DFT results

crystal & case & functional & remark & result \\
\hline
aqueous-phase scission of the silicon–oxygen bond in Si(OH)$_3$-OSi(OH)$_3$ (a molecular model for SiO$_2$) by H$_3$PO$_4$ & 3 further explicit waters, etchant at 1 mol/L, associative path & LC-ωPBE-D3(BJ)/SMD//B3LYP-D4 & this method missed its lab check & relative Gibbs energy of the pre-reactive complex (25 °C, separated reactants as zero) 15.1 kJ mol⁻¹; ΔG for forming the first intermediate, an adduct, from the separate reactants at 25 °C 58.4 kJ mol⁻¹; relative Gibbs energy of the adduct INT2 (25 °C, separated reactants as zero) 73.5 kJ mol⁻¹; Gibbs free energy change from the separated reactants to the product complex at 25 °C 21.3 kJ mol⁻¹ \\
surface decomposition of SiCl$_3$CH$_2$CHCH$_2$* to SiCl$_2$CH$_2$CHCH$_2$* + Cl* on the Si termination of CoSi$_2$(111) & - & RPBE//rev-vdW-DF2 & not checked against measurements & reaction energy for separately adsorbed reactants and products -0.58 eV \\
Ir_5 cluster on α-cristobalite SiO$_2$(101) (4.9 NH$_2$/nm²) & unreacted with the surface & DFT-PBEsol & the same calculation in r2SCAN+rVV10 missed its lab check; may include a change of the surface itself; rests on an intact structure that is metastable against reacting with the surface; the surface is metastable, as it has a lower form & energy of the heaped or upright form less the flat-lying form -0.24 eV \\
gas-phase dissociative ionization e⁻ + BH(NHMe)2 → B(NHMe)2 + H⁺ + 2 e⁻ & - & r2SCAN-D4//ωB97X-D3(BJ) & not checked against measurements & 0 K thermochemical threshold energy 17.95 eV \\